## Fe₃TiV₂(PO₄)₆ in P1
r2SCAN+U results
elastic constant (C24): -12.5 GPa
elastic constant (C25): 1.2 GPa
elastic constant (C26): -20.4 GPa
elastic constant (C34): -12.0 GPa
elastic constant (C35): -19.6 GPa
elastic constant (C36): -3.3 GPa

## xanthiosite (Ni₃(AsO₄)₂) in P2₁/c
r2SCAN+U results
elastic constant (C44): 73.4 GPa
elastic constant (C55): 68.6 GPa
elastic constant (C66): 67.3 GPa
elastic constant (C15): -11.3 GPa
elastic constant (C25): -6.8 GPa
elastic constant (C35): -2.7 GPa

## BaSc₂S₄ in Pnma
DFT-r2SCAN results
elastic constant (C11): 123 GPa
elastic constant (C12): 37.0 GPa
elastic constant (C13): 48.1 GPa
elastic constant (C22): 131 GPa
elastic constant (C23): 52.0 GPa
elastic constant (C33): 124 GPa

## Co₂CrV₃(PO₄)₆ in P1
r2SCAN+U results
elastic constant (C24): -4.6 GPa
elastic constant (C25): -1.2 GPa
elastic constant (C26): -21.2 GPa
elastic constant (C34): -12.5 GPa
elastic constant (C35): -24.1 GPa
elastic constant (C36): 1.5 GPa

## AgC₅O₃NH₄S in C2
r2SCAN+rVV10 results
elastic constant (C44): 7.3 GPa
elastic constant (C55): 22.1 GPa
elastic constant (C66): 3.0 GPa
elastic constant (C15): -34.5 GPa
elastic constant (C25): -9.0 GPa
elastic constant (C35): -8.1 GPa

## Fe5Ni7 in C2/m
DFT-r2SCAN results
elastic constant (C44): 84.6 GPa
elastic constant (C55): 44.1 GPa
elastic constant (C66): 91.1 GPa
elastic constant (C15): 3.3 GPa
elastic constant (C25): -9.4 GPa
elastic constant (C35): 7.0 GPa

## RhGeS₃ in P2₁/m
r2SCAN+rVV10 results
elastic constant (C11): 157 GPa
elastic constant (C12): 46.1 GPa
elastic constant (C13): 17.4 GPa
elastic constant (C22): 157 GPa
elastic constant (C23): 17.7 GPa
elastic constant (C33): 50.5 GPa

## Ho₂Re₃Si₅ in P4/mnc
DFT-r2SCAN results
elastic constant (C11): 337 GPa
elastic constant (C12): 128 GPa
elastic constant (C13): 110 GPa
elastic constant (C33): 258 GPa
elastic constant (C44): 87.2 GPa
elastic constant (C66): 119 GPa

## HfTi₅Rh₆ in Immm
DFT-r2SCAN results
elastic constant (C44): 64.2 GPa
elastic constant (C55): 95.1 GPa
elastic constant (C66): 60.4 GPa

## Ge₈Se₇S in P1̄
r2SCAN+rVV10 results
elastic constant (C24): 0.1 GPa
elastic constant (C25): 0.2 GPa
elastic constant (C26): 22.1 GPa
elastic constant (C34): 0.1 GPa
elastic constant (C35): -0.1 GPa
elastic constant (C36): 1.0 GPa

## Y₂Co₂NiB₆ in Cmmm
DFT-r2SCAN results
elastic constant (C11): 378 GPa
elastic constant (C12): 122 GPa
elastic constant (C13): 124 GPa
elastic constant (C22): 415 GPa
elastic constant (C23): 90.9 GPa
elastic constant (C33): 389 GPa

## YRu₂RhB₂ in Cmmm
DFT-r2SCAN results
elastic constant (C11): 398 GPa
elastic constant (C12): 161 GPa
elastic constant (C13): 141 GPa
elastic constant (C22): 402 GPa
elastic constant (C23): 134 GPa
elastic constant (C33): 411 GPa

## La₄PtSeS₂ in P2/m
r2SCAN+rVV10 results
elastic constant (C11): 112 GPa
elastic constant (C12): 51.5 GPa
elastic constant (C13): 58.7 GPa
elastic constant (C22): 127 GPa
elastic constant (C23): 62.1 GPa
elastic constant (C33): 110 GPa

## CaPtZn₂ in Cmcm
DFT-r2SCAN results
elastic constant (C11): 128 GPa
elastic constant (C12): 46.5 GPa
elastic constant (C13): 76.8 GPa
elastic constant (C22): 85.8 GPa
elastic constant (C23): 25.2 GPa
elastic constant (C33): 75.9 GPa

## Sc₆Te₃Se₂S in C2/m
DFT-r2SCAN results
elastic constant (C44): 55.0 GPa
elastic constant (C55): 54.9 GPa
elastic constant (C66): 44.1 GPa
elastic constant (C15): -13.0 GPa
elastic constant (C25): 12.6 GPa
elastic constant (C35): 0.9 GPa

## C₁₀H₁₀N₂O₂S in Cc
r2SCAN+rVV10 results
elastic constant (C46): 1.5 GPa